First-principles data

TaNbO5 (P2_1/m), uniaxial strain ∥ [010]: -3.6%, transverse dimensions constant / GGA-PBEsol / calculated direct band gap: 2.903 eV